crystal & space group & case & theory & strain-induced change in total energy [meV per atom] & average in-plane stress (tensile positive) [GPa] \\
\hline
AlN & Fm-3m & -3% biaxial strain in the (110) plane & DFT (PBEsol) & 34.16 & -23.00 \\